DFT results

CuBe2GaTe4 in I-42m; phonons at Γ and the response to a field (r2SCAN+rVV10); static dielectric constant used in AMSET: 10.2; effective energy of the polar optical phonons: 34 meV
C54 TiSi2(111) surface; r2SCAN; γ_surf: 1.62 J/m²
LiSmSe2 in R-3m; HSE06 (remark: 4f levels left out); calculated minimum direct band gap: 3.30 eV
TaTc(110) surface in Pm-3m; r2SCAN; E_vac − E_F: 4.68 eV
UZr5C6 in C2/m; r2SCAN; enthalpy of formation: -0.90 eV per atom
SrIrP in P213; r2SCAN; enthalpy of formation: -1.13 eV per atom
Ru2O5 in C2/c; r2SCAN; energy gain of noncollinear order over the lowest collinear state: 0.0 meV per magnetic atom; non-collinear energy gain ΔE at fixed cell and atomic positions: 0.0 meV per magnetic atom; E(lowest coplanar or collinear) − E(noncoplanar): 0.0 meV per magnetic atom; stabilization energy of the most stable spin configuration found, collinear or not, relative to the trial's own configuration: 0.0 meV per magnetic atom; m_net per magnetic atom (spins free to rotate): 0.00 Bohr magnetons; μ₀M (noncollinearity allowed): 0.00 T
GdInO3 in Pnma; r2SCAN; calculated density: 8.05 g/cm³; decomposition energy (negative if stable): 26 meV per atom; atomization energy per atom: 5.75 eV per atom
NiAuGa4 in P4/mmm, (001) surface, no spin; r2SCAN; γ_surf: 1.10 J/m²
β-NiC2O4; HSE06; bulk modulus K at the HSE06 level: 58 GPa; HSE06 shear modulus G: 42 GPa; E (HSE06): 101 GPa
ordered AgCd0.5Zn1.5GaS4(011) surface in P1; r2SCAN; γ_surf: 0.37 J/m²
ScZr4N4 in C2/m; linear response in r2SCAN; electron-phonon coupling constant λ: 0.62
Y2HfN3 in Immm; r2SCAN; enthalpy of formation: -1.96 eV per atom
BaTiNb4O13 in Cmcm; r2SCANh (remark: without LO-TO splitting); maximum zone-center phonon frequency (no LO-TO splitting): 911 cm^-1
ordered Ba0.5Ca0.5Ga2O4 in P-31m; DD-r2SCANH with spin-orbit coupling; calculated VBM–CBM gap: 6.08 eV
Zr2Ir3Si5 in Ibam; r2SCAN; product of bulk resistivity and electron mean free path: 34.9 10⁻¹⁶ Ω m²; best-axis resistivity scaling figure of merit ρ_0 × λ: 22.8 10⁻¹⁶ Ω m²; (ρλ)_max (worst axis): 76.7 10⁻¹⁶ Ω m²; signed spin polarisation of the current (majority +, minority −): 0.00 %
MnPdTeO6 in P-31c; r2SCAN+U; maximum local magnetic moment: 4.26 Bohr magnetons; saturation magnetic polarisation J_s: 0.00 T; energy of the lowest non-ferromagnetic order relative to the ferromagnetic state: -11 meV per magnetic atom
BaAlGe in P-6m2; r2SCAN; enthalpy of formation: -0.57 eV per atom
CaLaMgTaO6 in P21; HSE06; calculated VBM–CBM gap: 6.03 eV
In2S3 in R-3c; r2SCAN+rVV10 with the gap of HSE06, with independent particles; largest principal refractive index in the long-wavelength limit: 2.75; oscillator energy in the single-oscillator model of refractive index dispersion: 5.0 eV
Th3C2O in Immm; linear response in PBEsol; electron-phonon coupling constant λ: 0.51
CuZn2InSe4 in I-42m; PBEsol, with HSE06's band energies; acoustic phonon contribution to electron resistivity (to the nearest 5%): 0.00 %; electron momentum scattering time: 130 fs; electron mobility along the highest-mobility axis (full matrix elements): 2100 cm²/Vs; n-type Seebeck coefficient magnitude predicted by that model for 10¹⁸ carriers/cm³: 200 μV K⁻¹; electron density-of-states effective mass (HSE06): 0.12 mₑ; ab-plane electron mobility μ_e for tetragonal, trigonal or hexagonal symmetry: 2100 cm²/Vs
Cu2SnSe2S in Cc; HSE06; calculated minimum direct band gap: 0.28 eV
AlTa3N4 in Pm-3m; r2SCAN, from the optical spectrum; ω_p,intra: 8.96 eV
BaCu2GeS4 in P3121; strained cells' levels (r2SCAN, without spin-orbit coupling); valence-band deformation potential: 0.8 eV
VSb3O7 in P-1; PBEsol; bulk modulus K: 28 GPa
GeVO4 in I41md, double counting: following, bands: r2scan, kelvin: 600, wavelength: 633; r2SCAN+DMFT at 600 K with no U on the anions, paramagnetic, at long wavelengths; n(ω→0) from DMFT: 2.571
Ca3Ti5O12 in R-3c; r2SCAN+U (remark: the magnetic order is undecided); maximum local magnetic moment: 0.69 Bohr magnetons; saturation magnetic polarisation J_s: 0.00 T; energy of the lowest non-ferromagnetic order relative to the ferromagnetic state: -1 meV per magnetic atom
Ba4P2O in P21/c; HSEsol; calculated minimum direct band gap: 1.54 eV; calculated fundamental gap including spin–orbit effects: 1.53 eV; calculated density: 4.84 g/cm³; decomposition energy (negative if stable): -11 meV per atom
Mn6Fe7 in I4/mmm; r2SCAN; bulk modulus K: 111 GPa
Sr2RhHfO6 in P21/c; r2SCAN; maximum local magnetic moment: 0.50 Bohr magnetons; saturation magnetic polarisation J_s: 0.09 T; energy of the lowest non-ferromagnetic order relative to the ferromagnetic state: 23 meV per magnetic atom
GaAlN2 in P3m1; strained cells' levels (r2SCAN, without spin-orbit coupling); valence-band deformation potential: 3.4 eV